{"compound": "Sc2AlSi2", "space_group": "P4/mbm", "method": "r²SCAN", "bulk elastic modulus [GPa]": 108}
{"compound": "Co2FeTl", "space_group": "Cmcm", "method": "r²SCAN", "crystallographic density Dx [g cm⁻³]": 10.92, "energy above the convex hull of competing phases [meV per atom]": 418, "cohesive energy (E_coh) [eV/atom]": 3.74, "total density of states (TDOS) at EF [per eV per atom]": 0.58}